Calculated properties

| crystal | space group | case | theory | remark | result |
|---|---|---|---|---|---|
| H_i at the Σ5 (210)[001] STGB in fcc Cu | - | one H atom per 0.14 nm² of boundary, pulled along its normal at 0 K with the lateral lattice held, 30-site bicrystal 3.6 Å across at its narrowest with boundaries 12 Å apart, strain counted from the clean bicrystal's length, tension positive | DFT (PBEsol) | - | normal stress (at 18% strain) 12.3 GPa; normal stress (at 21% strain) 13.9 GPa; normal stress (at 24% strain) 14.9 GPa; normal stress (at 27% strain) 15.7 GPa |
| SiH3(NMe2) adsorbed on Si(100)-(2×1), with one Br on each dimer atom | - | coverage 0.85 per nm², intact | RPBE-D3//r2SCAN+rVV10 | not checked against measurements | adsorption energy (negative if bound) -0.36 eV |
| gaseous RhH(PF3) | - | name: hydrido(trifluorophosphine)rhodium | binary-encounter-Bethe (BEB) theory on G0W0 levels//ωB97X-D3(BJ) | not checked against measurements | peak total electron-impact ionization cross section 13.7 Å²; electron energy at the peak of the ionization cross section 88 eV |
| Si2N2O | - | recoiling N atom, sinoite structure, axes c < b < a, bonded to 3 Si, 200-atom cell at 0 K, kicked along [-0.17 1 -0.64], 54° from pointing at a bonded neighbour, on a line that passes 1.4 Å from the Si atom 1.0 Å ahead | r2SCAN molecular dynamics | not checked against measurements | energy stored in the relaxed damage (after a recoil of 17.2 eV) 7.34 eV |
| theta-Al2O3 | C2/m | vacancy of O next to a vacancy of O, charge +1, spin 1/2, on the O site with 3 Al at a mean 1.83 Å and the O site with 3 Al at a mean 1.79 Å, about C1 symmetry, nucleus: Al with 5 O at 1.84 to 1.98 Å, 3.32 Å from the atom with the most spin | hybrid DFT (HSE06) | this charge is never the stable one | quadrupole coupling eQVzz/h of ²⁷Al 8.56 MHz; field-gradient asymmetry η 0.28; net spin on the atom (in its Voronoi cell) 0.137 electrons; net s spin on the atom (in its PAW sphere) 0.009 electrons; net p spin on the atom (in its PAW sphere) 0.016 electrons; net d spin on the atom (in its PAW sphere) 0.007 electrons |
| non-crystalline Ga₂O₃ | - | Ga atom (bonded to 4 O; to 5 O without the defect; 2.27 Å from the defect) at an O vacancy holding one H (charge +1; as H on metal; the missing O was bonded to 3 Ga; nearest metals Ga at 1.7 Å, Ga at 2.1 Å, Ga at 2.3 Å, Ga at 3.3 Å and Ga at 3.3 Å) | LAK on r2SCAN geometries | such values missed their lab check; a learned potential made the glass | quadrupole coupling C_Q of ⁷¹Ga 31.9 MHz |
| S-for-anion substituted Pca21 HfO₂, 1.56% of the anion sites | - | stress-free, Hf32O63S cell, lowest unconstrained path found for polarization reversal in 32 formula units | r2SCAN+rVV10 | - | volume per cation site (at the transition state) 33.37 Å³; theoretical band gap (at the transition state) 4.05 eV |
| pristine (100) face of TiC | - | ordered monolayer of the thiol C18H38S (R-SH → RS* + ½ H2, R = octadecyl), 4.29 molecules per nm², 2 per cell | r2SCAN+rVV10 on rev-vdW-DF2 geometries | this kind of calculation missed its lab check; such changes were mostly too negative | change in work function on coating -1.97 eV |